Formula; Space group; Case; Method; Remark; Result
Ti–N bond cleavage in Ti(OH)3-NHTi(OH)3 (a cluster model of an oxidized titanium nitride surface) by HF2⁻ in aqueous solution; -; 3 additional explicit water molecules, 1 M etchant, pathway in which the metal first binds the incoming group; ωB97M-V/C-PCM//B3LYP-D4; "this method missed its lab check; the change with temperature is unreliable; the metal has fewer neighbors than in many solids, so may react far more easily than its film; the metal may hold too few waters; ωB97M-V's barriers on metals are below measured ones; forms with a further bridge, which can be much lower, were left out"; decadic logarithm of the Eyring–Polanyi rate per bond in s⁻¹ at 80 °C with etchant at 1 mol dm⁻³ 10.3
dissociation of adsorbed SiH2I2 into adsorbed SiHI2 and H on I-covered, Si-terminated tetragonal MoSi2(112) (5.6 I nm⁻²); -; cell cross-section 1.24 nm^2; r2SCAN+rVV10//rev-vdW-DF2; "the same calculation in rev-vdW-DF2 missed its lab check on clean surfaces' barriers; the surface itself rearranges; the layer rearranges into a higher form than its reference, and a lower one may exist; the barrier may be far too high, as the path may not begin at the reactant's lowest pose; the search may have missed a lower arrangement of the layer"; reverse barrier height, Eb,rev, from products at infinite separation on the surface 1.38 eV
amorphous In-Ga-Zn oxide (In:Ga:Zn = 3:2:1); -; "O atom (bonded to 1 In, 1 Ga and 1 Zn; 2.92 Å from the defect) at an O vacancy holding one H (charge -1; as H on metal; the missing O was bonded to 2 In and 2 Ga; nearest metals Ga at 1.7 Å, Ga at 1.9 Å, In at 2.9 Å, In at 3.4 Å and In at 3.4 Å)"; DFT-r2SCAN; "such values missed their lab check; a learned potential made the glass; it may ionize in a larger cell; metals trap two of the electrons, and in HSE06 such forms are almost never as stable as charge +1; includes a lasting rearrangement of the glass"; "C_Q(¹⁷O) 3.87 MHz; EFG tensor asymmetry 0.82"
a-ZrO2/a-SiO2 stack; -; "Si atom (bonded to 3 O at 1.61 to 1.65 Å and 1 Si at 2.58 Å; 1.4 Å from the defect's centre; 3.4 Å into the amorphous SiO2 from the interface) at an O vacancy (charge 0; 3.1 Å into the amorphous SiO2 from the interface) in a stack"; r2SCAN ΔSCF on HSE06 geometries; "atoms' shifts narrowly missed their lab check; one small model of the interface; the frozen core made Si's shifts 12% too large in test molecules"; ΔBE(Si 2p) vs. the interior mean of defect-free amorphous SiO2 -0.45 eV
nickel disilicide; Fm-3m, #225; fluorite structure, (001)[110] shear, other stress components relaxed; DFT-r2SCAN; past the first instability in r2SCAN; "length of the most stretched Si–Si bond at 31.5% shear strain 3.149 angstrom; length of the most stretched Si–Si bond at 35% shear strain 3.220 angstrom; length of the most stretched Si–Si bond at 38.5% shear strain 3.293 angstrom; length of the most stretched Si–Si bond at 39.4% shear strain 3.282 angstrom"
reaction Co(CO)3(NO)(g) + 4 SiH3Cl(g) → CoSi2(s) + 2 SiCl2(g) + 3 CO(g) + 6 H2(g) + NO(g); -; -; rev-vdW-DF2; this method missed its lab check, putting depositions too far uphill; "reaction energy without zero-point or thermal corrections 4.70 eV; Gibbs free energy of reaction at 200 °C and 1 bar partial pressure of each gas 0.08 eV; Gibbs free energy of reaction at 300 °C and 1 bar partial pressure of each gas -0.78 eV; Gibbs free energy of reaction at 400 °C and 1 bar partial pressure of each gas -1.64 eV"
amorphous In-Ga-Zn oxide (In:Ga:Zn = 1:2:1); -; "O atom (bonded to 2 Ga and 2 Zn; 2.74 Å from the defect) at an O vacancy holding one H (charge +1; as H on metal; the missing O was bonded to 2 Ga and 1 Zn; nearest metals Ga at 1.6 Å, Zn at 2.6 Å, Ga at 2.7 Å, Ga at 2.9 Å and Ga at 3.1 Å)"; DFT-r2SCAN; "not checked against measurements; a learned potential made the glass; without the cell's charged background, about 0.2 eV higher per unit of positive charge; with the core hole its sign may differ"; "initial-state ΔBE(O 1s) vs. the O mean in the defect-free film 0.42 eV; initial-state O 1s core-level binding energy shift relative to the same atom in the defect-free structure 0.09 eV"
α-cristobalite SiO2(101) with 4.9 single silanols per nm²; -; "etch step (*O)3SiF + H2O(g) → (*O)2SiF(OH) + *OH (H2O breaking the Si-O back bond; biaxially strained by -4%), 1.50 nm² cell"; HSE06-D3(BJ)//r2SCAN+rVV10 with a ωB97M-V cluster correction; r2SCAN+rVV10 missed its lab check on barriers; "ΔE‡ relative to the adsorbed reactants 1.94 eV; ΔETS vs. isolated reactants 1.28 eV; ΔE‡_rev 1.55 eV"
Ni2Al3; P-3m1, #164; freestanding [2-1-10]-oriented nanowire, 1.15 nm in diameter,, 31 atoms/cell, cell formula Al19Ni12; RPBE on rescaled r2SCAN geometries; this method missed its lab check on elements' work functions; Φ 4.12 eV
monoclinic zirconia; -; Ta on the Zr site, overall spin moment 0 μB when the defect charge is +1, 1 μB when it is 0; DD-r2SCAN; -; "mass-weighted displacement ΔQ between charge states +1 and 0 1.26 amu^½ Å; maximum displacement of any atom between the q = +1 and q = 0 geometries 0.11 angstrom"
a-In–Ga–Zn–O with cation ratio In:Ga:Zn = 10:1:1; -; "O atom (bonded to 3 In and 1 Zn; 3.26 Å from the defect) at an O vacancy holding one H (charge -1; as H on metal; the missing O was bonded to 2 In and 1 Ga; nearest metals In at 1.6 Å, In at 2.1 Å, Ga at 2.4 Å, Zn at 3.6 Å and In at 3.9 Å)"; DFT-r2SCAN; "not checked against measurements; a learned potential made the glass; it may ionize in a larger cell; metals trap two of the electrons, and in HSE06 such forms are almost never as stable as charge +1; without the cell's charged background, about 0.2 eV higher per unit of positive charge; with the core hole its sign may differ"; "initial-state ΔBE(O 1s) vs. the O mean in the defect-free film -0.11 eV; initial-state O 1s core-level binding energy shift relative to the same atom in the defect-free structure -0.08 eV"
Sc/1H-MoSe2 free-standing monolayer with one Se2 double vacancy, both Se atoms of a column removed (one Sc atom); -; -; RPBE on r2SCAN+rVV10 geometries; the same calculation in r2SCAN+rVV10 missed its lab check; "−ΔE_ads at the most stable site, relative to the free atom 3.78 eV; saddle-point energy for passing through, measured from the free-atom limit -1.35 eV; energy of the lowest-energy site referenced to the adatom on the pristine sheet -2.49 eV; ΔETS for passing through the sheet (ref. adatom on pristine sheet) -0.05 eV"
unsupported (100) nanosheet comprising 6 cationic layers of orthorhombic Pca21-Hf0.5Zr0.5O2; -; polar axis c, Hf and Zr in alternating planes, 1×2 cell, bare, doped with 2 Nd for Hf and 1 O vacancy per 51 Å² cell, dopants in the second cation layer at the face with the lower vacuum level before doping; r2SCAN on r2SCAN+rVV10 geometries; "the same calculation in r2SCAN+rVV10 missed its lab check; the doped film is only metastable; the doped film is only metastable with the dopants in the middle"; neodymium segregation energy relative to the mid-slab position, negative values favorable -0.039 eV per Nd
amorphous-phase Ga2O3; -; "Ga atom (bonded to 5 O; 3.27 Å from the defect) at an O vacancy holding two H (charge 0; as two H on metals; the missing O was bonded to 3 Ga; nearest metals Ga at 1.9 Å, Ga at 2.2 Å, Ga at 2.6 Å, Ga at 2.7 Å and Ga at 2.9 Å)"; DFT-r2SCAN; "not checked against measurements; a learned potential made the glass; with the core hole its sign may differ"; "initial-state ΔBE(Ga 1s) vs. the Ga mean in the defect-free film -0.02 eV; initial-state Ga 1s core-level binding energy shift relative to the same atom in the defect-free structure 0.02 eV"
Si2N2O; Cmc21; Sc on Si's site, net spin 2 μB at charge +1 and 1 μB at charge 0; DD-r2SCAN; such values missed their lab check; "lattice relaxation energy in charge state +1, starting from the relaxed structure of charge state 0 0.98 eV; HR factor, q = +1, starting at the q = 0 geometry 14; ħΩ (charge +1, +1/0 configuration coordinate) 62 meV; lattice relaxation energy in charge state 0, starting from the relaxed structure of charge state +1 1.12 eV; HR factor, q = 0, starting at the q = +1 geometry 15; ħΩ (charge 0, +1/0 configuration coordinate) 68 meV"
second intermediate in the aqueous cleavage of the Si-O bond of Si(OH)2-O in the ring Si(OH)2O(SiH2O)4 (a cluster model of SiO2) by HF with H3PO4; -; "3 further explicit waters, etchant at 1 mol/L, its parts already together, associative path; at this point: adduct"; B3LYP-D4/C-PCM; -; "Si–O(leaving group) distance 1.895 angstrom; internuclear separation R(Si–F) of the new bond 1.681 angstrom; angle between the newly bound group and the leaving group at the reaction center 175 °"
the aqueous cleavage of the Si-N bond of Si(OSiH3)3-NHSiH3 (a cluster model of silicon oxynitride) by water (helped by NH3); -; 3 further explicit waters, etchant at 1 mol/L, associative path; r2SCAN-D4/SMD//B3LYP-D4; "this method missed its lab check; in ωB97M-V/SMD it lies below a neighboring minimum, so is no barrier from that side"; Gibbs free energy change from the isolated reactants to the second transition state (hydrogen transfer) at 25 °C 41.1 kJ/mol
the reaction MoCp2Cl2* + Si* → MoCp2Cl* + SiCl* on Mo(110) precovered with 11.4 Si per nm²; -; 1.75 nm² cell; harmonic transition-state theory on optB88-vdW//rev-vdW-DF2; "the same calculation in rev-vdW-DF2 missed its lab check on clean surfaces' barriers; the surface itself rearranges; may be too fast, as any rise to the separated fragments isn't counted"; "200 °C forward rate constant per site at unit coverages, log10(k/s⁻¹) 6.2; 300 °C forward rate constant per site at unit coverages, log10(k/s⁻¹) 7.6; 400 °C forward rate constant per site at unit coverages, log10(k/s⁻¹) 8.5"
a-In–Ga–Zn–O with cation ratio In:Ga:Zn = 1:1:2; -; "O atom (bonded to 2 In and 2 Zn; 2.77 Å from the defect) at an O vacancy (charge +2; the missing O was bonded to 2 In, 1 Ga and 1 Zn; nearest metals In at 2.3 Å, Zn at 2.5 Å, Ga at 2.8 Å, In at 2.8 Å and Ga at 3.0 Å)"; DFT-r2SCAN; "such values missed their lab check; a learned potential made the glass"; "C_Q(¹⁷O) 1.69 MHz; EFG tensor asymmetry 0.54"
a-In–Ga–Zn–O with cation ratio In:Ga:Zn = 3:1:2; -; "O atom (bonded to 3 In and 2 Zn; 4.00 Å from the defect) at an O vacancy holding one H (charge -1; as H on metal; the missing O was bonded to 1 In and 2 Zn; nearest metals Zn at 1.8 Å, In at 1.9 Å, Zn at 1.9 Å, In at 3.1 Å and Ga at 3.5 Å)"; LAK on r2SCAN geometries; "such values missed their lab check; a learned potential made the glass; it may ionize in a larger cell; metals trap two of the electrons, and in HSE06 such forms are almost never as stable as charge +1; the sign means little, as η is near 1"; C_Q(¹⁷O) 1.81 MHz
the gas-phase ligand exchange RhF6 + SiH2I2 → RhF5I + SiH2FI; -; -; r2SCAN-D4//ωB97X-D3(BJ); "not checked against measurements; DFT didn't confirm the whole path"; relative enthalpy of the transition state at 298 K, quartet path, step 2/2, versus separated reactants -112.7 kJ/mol
(001)-oriented polar orthorhombic ZrO2 (space group Pca2_1) between short-circuited (110)-oriented tungsten electrodes; -; 8-cation-layer film, bcc-W strained to the film lattice, abrupt monodomain model, polarization referenced to the cubic fluorite phase; TASK on r2SCAN+rVV10 geometries; "the same calculation in r2SCAN+rVV10 missed its lab check; includes any change in the interface's bonding"; change in electron Schottky barrier height on polarization reversal (P away from minus toward the electrode) -0.37 eV
W(110) (clean surface); -; "C atom (bonded to H and 2 C, and to W of the surface; C-C 1.49 to 1.50 Å, C-surface W 2.36 Å) of intact adsorbed RuCp2, surface coverage 0.88 nm⁻²"; r2SCAN on r2SCAN+rVV10 geometries; partly dissociated, with a bond stretched by over 18%; "Bader charge on C in the ground state -0.35 e; Bader charge on core-ionised C, counting the hole's positive charge -1.20 e; increase in the adsorbate's Bader electron population with the core hole (an overestimate of the charge transfer) 0.85"
sapphire (alumina); -; Bi on the Al site, overall spin moment 0 μB when the defect charge is +2, 1 μB when it is +1; DFT-r2SCAN; this method missed its lab check; "(2+/+) charge transition level above the VBM 1.68 eV; (2+/+) charge transition level below the CBM 5.47 eV"